Simulation summary

MgPd3O6 (No. 65), substitutional Ir on the Pd site (Ir_Pd) (6-fold site), substituted fraction x = 1/12 by DFT-r2SCAN (remark: doubtful) → substitution energy -0.88 eV